Measurements on unstrained Al4CO4 (orthorhombic) find a refractive index of 1.985 (at 589 nm, least principal value).
Q: What does G0W0+BSE give for Al4CO4 in Cmc21 (+2% biaxial strain in the (001) plane)?
A: The RI at 589 nm (incl. excitons) is 1.861.

Task: estimate the HSE06+BSE result for BeCaAsH in P3m1.
Answer: RI at 589 nm (incl. excitons) 3.418

Task: estimate the G0W0+BSE result for SnSi₅N₈ in I4̄.
Answer: RI at 589 nm (incl. excitons) 2.240

Task: estimate the HSE06+BSE result for ScY₃O₆ in R3̄ (ε_[0001] = +4.5%, uniaxial).
Answer: RI at 589 nm (incl. excitons) 2.060

Task: estimate the G0W0+BSE result for YHBrI in P3̄m1.
Answer: RI at 589 nm (incl. excitons) 2.297

Task: estimate the G0W0+BSE result for NbTlF₈ in Amm2 (in the ScNbF₈ lattice).
Answer: RI at 589 nm (incl. excitons) 1.737

Q: What does HSE06+BSE give for cubic TaBiBa₂O₆ in Fm3̄m?
A: The RI at 589 nm (incl. excitons) is 2.389.

Q: What does HSE06+BSE give for SrHOBr in P6₃mc?
A: The RI at 589 nm (incl. excitons) is 1.863.